Formula  Symmetry  Case  Theory  Remark  Result
rhombohedral Al$_{7}$P$_{4}$As$_{2}$Sb  R3m  neutral phosphorus monovacancy (site 3 of 4), periodic cell with 56 atoms  r2SCAN+D4  -  calculated HOMO-LUMO energy gap ΔE$_{HL}$ 0.000 eV
hexagonal Ga$_{2}$S$_{3}$  -  arsenic dopant on a sulfur site (site 1 of 3), substituted fraction x = 1/18  HSE03  doubtful  calculated HOMO-LUMO energy gap ΔE$_{HL}$ 0.891 eV
orthorhombic Si$_{8}$C$_{7}$Ge  Amm2  neutral carbon monovacancy (site 4 of 4), periodic cell with 32 atoms  HSE06  -  calculated HOMO-LUMO energy gap ΔE$_{HL}$ 0.000 eV
tetragonal scheelite VBiO$_{4}$  I4$_{1}$/a  ruthenium dopant on a vanadium site, substituted fraction x = 1/4  r2SCAN+D3(BJ)  doubtful: the moment doesn't fit the electron count, so bands are partly filled on this k-mesh  calculated HOMO-LUMO energy gap ΔE$_{HL}$ 0.000 eV
hexagonal Ca$_{3}$Ba$_{3}$As$_{2}$P$_{4}$  P$\bar{6}$2m  -  PBEsol  -  calculated HOMO-LUMO energy gap ΔE$_{HL}$ 0.095 eV
tetragonal Sn$_{2}$Ge$_{5}$Si$_{5}$  P$\bar{4}$m2  neutral antisite germanium on the silicon sublattice (next to 4 Sn), periodic cell with 48 atoms  PBEsol  -  calculated HOMO-LUMO energy gap ΔE$_{HL}$ 0.126 eV
Nb2Rh2InSb  I-42d  neutral Rh-on-Sb antisite, 24-atom cell  PBEsol  -  calculated HOMO-LUMO energy gap ΔE$_{HL}$ 0.000 eV
Cu2FeSiS4  Pmn21  B substituting for Si, 1 in 4  WC  doubtful: the moment doesn't fit the electron count, so bands are partly filled on this k-mesh  calculated HOMO-LUMO energy gap ΔE$_{HL}$ 0.000 eV
rhombohedral GaRuF$_{6}$  R$\bar{3}$  -  HSE06  -  calculated HOMO-LUMO energy gap ΔE$_{HL}$ 2.800 eV; largest local magnetic moment (spin contribution) 0.749 μB
rhombohedral Al$_{3}$In$_{4}$PAs$_{6}$  R3m  neutral antisite aluminum on the arsenic sublattice (site 3 of 6), periodic cell with 42 atoms  HSE06  doubtful: the moment doesn't fit the electron count, so bands are partly filled on this k-mesh  calculated HOMO-LUMO energy gap ΔE$_{HL}$ 0.000 eV; total spin moment m$_{s}$ of the cell 1 μB; largest local magnetic moment (spin contribution) 0.136 μB
ramsdellite-type TiO$_{2}$  -  calcium dopant on a titanium site, dopant: Ca, 12.5%  HSE06  -  calculated HOMO-LUMO energy gap ΔE$_{HL}$ 2.129 eV; total spin moment m$_{s}$ of the cell 2 μB; largest local magnetic moment (spin contribution) 0.687 μB
monoclinic Bi$_{2}$S$_{3}$O$_{12}$  C2/c  bromine dopant on an oxygen site (site 1 of 6), substituted fraction x = 1/24  GW (G0W0 from r2SCAN)  -  calculated HOMO-LUMO energy gap ΔE$_{HL}$ 2.898 eV